Computed values

PbSn3Te4 [Cmmm]; vdW-DF3-opt2; formation energy: -0.33 eV/atom